DFT results

Compound  Case  Functional  Remark  Result
Rh(100) surface carrying 7.0 adsorbed fluorine atoms per nm², with no termination before adsorption  simulation cell with a 1.15 nm² cross-section parallel to the surface  RPBE//r2SCAN+rVV10  r2SCAN+rVV10 missed its lab check on level shifts  E_vac − E_F 6.16 eV; ΔWF vs. unmodified surface 1.24 eV
acetic-acid cleavage of the Si–N bond in Si(NHSiH3)2(OH)–NHSiH3 (Si3N4 cluster model) in aqueous solution  3 added explicit waters, c(etchant) = 1 mol/L, along the associative path  LC-ωPBE-D3(BJ)/SMD//B3LYP-D4  this method missed its lab check  Gibbs free energy of the reactant complex relative to the separated reactants at 25 °C 21.7 kJ mol⁻¹; relative Gibbs energy of TS1 (Si-O formation, 25 °C, separated reactants taken as zero) 56.8 kJ mol⁻¹; Gibbs energy of the addition intermediate at 25 °C measured from the isolated reactants 21.7 kJ mol⁻¹; free energy of the second transition state (Si–N bond breaking) relative to the isolated reactants at 25 °C 39.5 kJ mol⁻¹; relative free energy of the product complex (PC) at 25 °C, with the sum of the isolated reactants set to zero 8.5 kJ mol⁻¹